hydroxylated (101) face of α-cristobalite SiO₂ with 4.9 OH nm⁻² present as single silanols, band of the rock of CH2 bonded to C and N (mixed with the C-C stretch of CH2 bonded to C and N; the 3rd highest in wavenumber of 4 such; one mode per cell) at the reacting site after the step O-H* + SiMe3(NC4H8) → O-SiMe2(NC4H8)* + CH4, A_cell = 1.6 nm² / PBEsol (remark: not checked against measurements; the product may have lower forms; rough, from few k-points) / infrared intensity (per cell, summed over both in-plane directions) 21 km/mol